- slab model of the orthorhombic Pca21 HfO$_{2}$ (011) surface (free-standing, 8 cation layers), polar axis [001], NH$_{3}$-covered surfaces (1 NH$_{3}$/37 Å² each): r²SCAN on r²SCAN+rVV10 geometries (remark: not checked against measurements; includes the effect of the field from its faces' net charge; the bare film is only metastable; it may have no barrier to the lower form; only metastable) adsorption energy per NH$_{3}$ relative to the bare film (negative if favorable) -1.351 eV
- (111)-oriented SrF$_{2}$ surface, reaction Sr* + 2 F* + en(g) → Sr vacancy + SrF2(en)(g) (en = ethylenediamine) at a top Sr atom (originally bonded to 7 F), 1.29 nm² supercell: r²SCAN+rVV10 (remark: not checked against measurements) overall reaction energy, normalized per atom removed 5.35 eV